{"formula": "SnGaPd", "sg": "F-43m", "xc": "LDA", "wavenumber of the lowest-lying optical phonon at the Brillouin zone centre (negative if imaginary) [1/cm]": 136.2}
{"formula": "chlorine monofluoride", "sg": "P21/c", "xc": "HSE06+D3", "wavenumber of the lowest-lying optical phonon at the Brillouin zone centre (negative if imaginary) [1/cm]": 31.89}